8-formula-unit anatase TiO2 cell containing 2 Sr_Ti and 2 oxygen vacancies (V_O), lowest-energy arrangement identified, zero stress, space group P-1
functional: r2SCAN+rVV10
remark: not checked against measurements; the anatase cell is probably only metastable; the anatase cell is partly reconstructed
Sr effective coordination number: 5.9
maximum displacement of strontium atoms from their ideal sites: 0.74 Å
maximum displacement of oxygen atoms from their ideal sites: 1.41 Å

InGaZnO4 (amorphous), O atom (bonded to 1 Ga and 3 Zn; 2.71 Å from the defect) at an O vacancy (charge 0; the missing O was bonded to 1 In, 1 Ga and 2 Zn; nearest metals Ga at 1.5 Å, Zn at 1.7 Å, In at 2.3 Å, Zn at 2.6 Å and Zn at 3.3 Å)
functional: r2SCAN
remark: not checked against measurements; a learned potential made the glass; with the core hole its sign may differ
initial-state O 1s core-level binding energy shift relative to the O average in the defect-free film: 0.20 eV
O 1s binding energy shift without final-state effects, relative to the same atom in the absence of the defect: 0.03 eV

gaseous InMe(PH3)⁺, doublet, cation of: methyl(phosphine)indium
functional: ωB97X-D3(BJ)
In–C distance: 2.186 Å
In–P distance: 2.776 Å
carbon–indium–phosphorus angle: 107 °

S substituting for Al at the (211) twin boundary in θ-CuAl2, substituting on the most open Al site, one solute atom per 0.74 nm²
functional: r2SCAN
remark: not checked against measurements; the solute relaxes over 1 Å off that site
impurity segregation energy with respect to a substitutional lattice site in bulk CuAl2 (negative if bound): -0.17 eV